DFT results

trigonal OsCl4 [P-31m, #162] / r2SCAN / density: 4.22 g/cc / formation energy with respect to competing phases: 38 meV/atom / cohesive energy (E_coh): 3.25 eV per atom; vs measured: OsCl4 (phase not stated): density = 4.38 g/cm³ (293 K)
tetragonal PCl9 [P4/nmm, #129] / r2SCAN+D4 / density: 1.99 g/cc / formation energy with respect to competing phases: 11 meV/atom